Computed values

amorphous In-Ga oxide (In:Ga = 3:1), interstitial H (charge -1) / r2SCAN (remark: not checked against measurements; a learned potential made the glass; without the cell's charged background, about 0.2 eV higher per unit of positive charge; with the core hole its sign may differ; some sites may ionize in a larger cell; some sites aren't minima in HSE06; some sites include a lasting rearrangement of the glass; most sites probably have a lower form) / initial-state O 1s BE shift (avg. over O within 4 Å of the defect vs. same atoms without it, avg. of 34 sites): -0.11 eV / minimum over 34 defect sites of the mean initial-state O 1s core-level binding-energy shift of O atoms within 4 Å of the defect, relative to the same atoms without the defect: -0.23 eV / initial-state O 1s binding energy shift (averaged over O atoms within 4 Å of the defect, relative to the same atoms in the defect-free structure, maximum of 34 sites): 0.07 eV
otherwise clean A-face InP(111) in the 2×2 reconstruction, reaction H* + H* → H2(g) (recombinative desorption) at two bonded surface atoms (In-H and P-H), surface supercell of 1.80 nm² / r2SCAN+rVV10 / TS distance between the two H atoms that become bonded: 1.21 Å / TS bond length of the In–H bond that is cleaved: 1.90 Å / TS bond length of the P–H bond that is cleaved: 1.65 Å / lower bound on the imaginary frequency of the transition state: 1270 cm⁻¹